| Crystal | Functional | Calculated smallest direct gap [eV] |
|---|---|---|
| smithsonite (zinc carbonate) | AM05 | 4.627 |